Within LDA, the (101) surface of ScCuOS (P4/nmm) (9.9 Å film) is found to have an E_vac − E_VBM of 4.77 eV. Within HSE06, the (1 1 0) surface plane of AgBa₂ (I4/mmm, tetragonal) (11.5 Å film) (remark: doubtful: it includes the strain energy of another functional's geometry) is found to have a surface energy σ of 0.35 J/m^2.